Compound; Symmetry; System; Theory; Remark; Result
LaAu4; I4/mmm; -; r²SCAN; -; formation energy per atom -0.64 eV atom⁻¹
C3 Hf1 Zr2; P-3m1; interstitial N atom; r²SCAN; -; Δμ_tot of the cell upon incorporation of a single N atom 0.00 μ_B
Ta3MnFe8; P3m1; (11-20) surface; r²SCAN; -; surface energy per unit area 2.79 J m-2
NaNbS2; P63/mmc; -; HSE06 with spin-orbit coupling; -; "minimum direct gap minus fundamental gap from HSE06 with spin-orbit coupling 0.61 eV; Eg(HSE06) − Eg(HSE06+SOC) 0.00 eV"
Cd1 Cu2 S2 Sn1 Te2; Fmm2; (001) surface; the study of adsorption in HSE06 (starting from r2SCAN+rVV10's structures); -; DFT-HSE06 adsorption energy of atomic sulfur 1.10 eV
Mg1 Ni3 Si2; P63/mmc; -; r²SCAN; -; "modulus of rigidity (G) 73 GPa; modulus of elasticity in tension 187 GPa"
Li1 Sb1 Sc1; P4/nmm; (001) surface; r2SCAN+rVV10; -; E_vac − EF 3.13 eV
As2 S1 Te2; R-3m; -; r2SCAN with spin-orbit coupling; -; E_inv (r2SCAN, negative for inverted bands) 0.60 eV
C7 Sc5 W2; C2/m; (30-1) surface; r2SCAN+rVV10; -; E_vac − EF 4.28 eV
Rb2SiS3; C2/m; -; r2SCAN+rVV10; -; "volumetric mass density 2.81 g/cm^3; formation energy with respect to competing phases -40 meV/atom; cohesive energy per atom 3.94 eV atom⁻¹"
In3 La5 Mg1; P63/mcm; (10-10) surface; r²SCAN; on (10−10), O next to La, H to In and La; r2SCAN energy of H2O fragments coadsorbed on neighboring sites -2.64 eV
Mg1 O6 Ru2; P42/mnm; -; r2SCAN+U; -; "modulus of rigidity (G) 87 GPa; modulus of elasticity in tension 228 GPa"